Calculated properties

According to DFT (r2SCAN), Pd4Pt3Cu2 intermetallic (space group C2/m) has an interband ε2 (3 eV) of 11 and an interband ε2 (5 eV) of 5.0.
According to DFT (r2SCAN), YTaRu2 intermetallic (space group P4/mmm) has an interband ε2 (0.5 eV) of 44, an interband ε2 (0.75 eV) of 40, an interband ε2 (1 eV) of 29, an interband ε2 (1.25 eV) of 26, an interband ε2 (1.5 eV) of 23 and an interband ε2 (2 eV) of 22.
At the DFT (r2SCAN) level, La2AgAl3Ge4 (space group P-4m2) shows an interband ε2 (3 eV) of 17 and an interband ε2 (5 eV) of 6.6.
At the DFT (r2SCAN) level, Y2Pd2Al (space group C2/c) shows an interband ε2 (3 eV) of 6.2 and an interband ε2 (5 eV) of 6.9.
According to DFT (r2SCAN), SrNiCuSi2 (strontium nickel copper silicide) (space group I-4m2) has an interband ε2 (0.5 eV) of 31, an interband ε2 (0.75 eV) of 23, an interband ε2 (1 eV) of 14, an interband ε2 (1.25 eV) of 12, an interband ε2 (1.5 eV) of 10 and an interband ε2 (2 eV) of 7.4.
At the DFT (r2SCAN) level, MgRh5 (space group Cmmm) shows an interband ε2 (3 eV) of 15 and an interband ε2 (5 eV) of 4.9.
According to DFT (r2SCAN), Ca3In11 intermetallic (space group Immm) has an interband ε2 (0.5 eV) of 90, an interband ε2 (0.75 eV) of 64, an interband ε2 (1 eV) of 44, an interband ε2 (1.25 eV) of 40, an interband ε2 (1.5 eV) of 37 and an interband ε2 (2 eV) of 30.
At the DFT (r2SCAN) level, PdAgAl2 intermetallic (space group P4/mmm) shows an interband ε2 (3 eV) of 12 and an interband ε2 (5 eV) of 5.1.
According to DFT (r2SCAN), PrPdAl intermetallic (space group P-62m) has an interband ε2 (0.5 eV) of 70, an interband ε2 (0.75 eV) of 55, an interband ε2 (1 eV) of 38, an interband ε2 (1.25 eV) of 33, an interband ε2 (1.5 eV) of 15 and an interband ε2 (2 eV) of 18.
At the DFT (r2SCAN) level, ScIrSi (scandium iridium silicide) (space group Pnma) shows an interband ε2 (0.5 eV) of 10, an interband ε2 (0.75 eV) of 20, an interband ε2 (1 eV) of 21, an interband ε2 (1.25 eV) of 18, an interband ε2 (1.5 eV) of 18 and an interband ε2 (2 eV) of 16.
At the DFT (r2SCAN) level, titanium aluminide (space group Pmma) shows an interband ε2 (3 eV) of 17 and an interband ε2 (5 eV) of 10.
At the DFT (r2SCAN) level, Rh5Al2As (rhodium aluminum arsenide) (space group Pbam) shows an interband ε2 (3 eV) of 13 and an interband ε2 (5 eV) of 7.3.